Task: estimate the r²SCAN+rVV10 with HSE06 band edges result for InGaAs2(112) [zincblende (110)] with an In(101) overlayer (remark: this method failed a lab check: a barrier's change between two metals on one substrate).
Answer: n-SBH 0.19 eV and p-SBH 0.37 eV

Q: What does r²SCAN+rVV10 give for a Rh(111)/Zr3O(0001) stack?
A: The ideal work of separation is 5.75 J/m2, the shortest interatomic distance across the interface is 2.42 angstrom and the work function difference (Rh minus Zr3O) is 0.81 eV.

Task: estimate the DFT-r2SCAN result for the Ti5Ge3/H-terminated diamond(100) interface.
Answer: interface energy per unit area 2.03 J/m2

Q: What does r²SCAN+rVV10 with HSE06 band edges give for Fm-3m Rh(111) on P63/mmc SrIn2P2(0001) (remark: this method failed a lab check: a barrier's change between two metals on one substrate)?
A: The n-SBH is 1.09 eV and the p-SBH is -0.09 eV.